First-principles data

Compound & Symmetry & System & Functional & Mean distance to the nearest neighbour [Å] & Distance between the film's outermost nuclei [Å] & Shortest distance between two atoms [Å] \\
\hline
tantalum digermanide & P6₂22, #180 & (0001)-oriented surface, 6.8 Å film & GGA-PBE & 2.670 & 4.893 & 2.593 \\
Hg1 Pb4 Pt1 & I422, #97 & (100)-oriented surface, 15.1 Å film & GGA-PBE & 2.953 & 13.23 & 2.853 \\